formula & theory & CBM effective mass [m0] \\
\hline
ullmannite-type IrSbSe & r2SCAN & 1.10 \\